Computed values

| formula | case | theory | remark | result |
|---|---|---|---|---|
| O vacancy with added F near the amorphous SiO2/amorphous InGaZnO4 interface (model 2) | 2.3 Å into the amorphous InGaZnO4 from interface 1 | HISS | one site in one model; the defect moves or rebonds away from this site; an unsure charge correction; a lower structure may be missing; not checked against measurements | energy required to remove the F atom to a free atom, with the Fermi level at the VBM of amorphous InGaZnO4 0.73 eV; binding energy Eb referenced to an isolated F atom, positive for a bound state, for the Fermi level at the middle of the amorphous InGaZnO4 band gap 2.50 eV; F binding energy with EF at the conduction band edge of a-InGaZnO4 (free-atom reference, positive = bound) 4.28 eV |
| C_O + F near the interface of amorphous Al2O3 on amorphous InGaZnO4 | 1.2 Å into the amorphous InGaZnO4 from interface 1 | HISS | one site in one model; includes a wider rearrangement of the stack; not checked against measurements | dissociation energy for release of a free F atom, defect charge q = +2 in both initial and final states 4.13 eV; dissociation energy for release of a free F atom, defect charge q = +1 in both initial and final states 3.84 eV |